PBE0 predicts that elemental fluorine (F) [Fmmm, #69] (under an applied pressure of 6 GPa) has a theoretical band gap of 6.05 eV.
DFT-r2SCAN gives TaNb5C6 [R32, #155] a theoretical band gap of 0.00 eV.
WC gives Rb3Ag3As2 [R-3m, #166] a theoretical band gap of 1.33 eV.
DFT-r2SCAN predicts that C40 tantalum disilicide [P6422, #181] (biaxially strained by -0.75% in the (0001) plane) has a theoretical band gap of 0.00 eV. Experiment gives unstrained TaSi2 (P6222) a band gap of 0 eV (a metal, no gap).
DFT-r2SCAN gives BaAg2As2 [I4/mmm, #139] (+0.8% [001] uniaxial strain) a theoretical band gap of 0.00 eV.
rMS-RPBEl gives TiNiCo2 [P4/mmm, #123] (under an applied pressure of 5 GPa) a theoretical band gap of 0.00 eV.
HSE12 gives AgVF6 [R-3, #148] a theoretical band gap of 3.18 eV.
DFT-r2SCAN gives Al2W3Ni [C2, #5] (under an applied pressure of 8 GPa) a theoretical band gap of 0.00 eV.
DFT-HSE06 predicts that Ag7Pb3 [C2/m, #12] (under an applied pressure of 2.5 GPa) has a theoretical band gap of 0.00 eV.
DFT-r2SCAN gives CaPdGa [P21/c, #14] (biaxially strained by +1% in the (100) plane) a theoretical band gap of 0.00 eV.
HISS predicts that Ti2Ir2CoCuAl2 [P-4m2, #115] (parallel spin alignment) has a theoretical band gap of 0.00 eV.
DFT-HSE06 gives ordered YP0.2As0.8 [Immm, #71] a theoretical band gap of 0.00 eV.
DFT-PBEsol gives KHgPS4 [I-4] a theoretical band gap of 2.17 eV.
DFT-HSE06 gives dibismuth tetroxide (BiO2) [C2/c, #15] (biaxially strained by -1.5% in the (100) plane) a theoretical band gap of 2.58 eV. As measured, unstrained BiO2 (monoclinic, C2/c) has an optical gap of 2.0 eV (powder, UV-Vis diffuse reflectance).
HSE12s predicts that TaPd6Zn [P4/mmm, #123] (under an applied pressure of 12 GPa) has a theoretical band gap of 0.00 eV.
DFT-PBEsol gives Sr2W2N5 [C2/m, #12] a theoretical band gap of 0.00 eV.
DFT-r2SCAN gives Lu3NiGa2Al3 [P-62m, #189] a theoretical band gap of 0.00 eV.
HSE06+D3 gives C20H14N4 [P-1, #2] a theoretical band gap of 2.73 eV.
r2SCAN+D4 gives C16H6Cl2N4 [P21/c, #14] (under an applied pressure of 6 GPa) a theoretical band gap of 1.25 eV.
GW (G₀W₀@PBE) predicts that Si3As4 [P-43m, #215] has a theoretical band gap of 0.75 eV.
DFT-r2SCAN predicts that KHfCl3 [P63/mmc] has a theoretical band gap of 0.00 eV.
DFT-HSE06 predicts that K3AsP2 [C2/c] (+1.6% uniaxial strain along [100]) has a theoretical band gap of 1.29 eV.
DFT-PBEsol gives Zn3In2Se6 [R3, #146] (+2.25% [11-20] uniaxial strain) a theoretical band gap of 0.80 eV.
DD-r2SCANH predicts that Ba4YBiO8 [Cmmm, #65] has a theoretical band gap of 4.18 eV.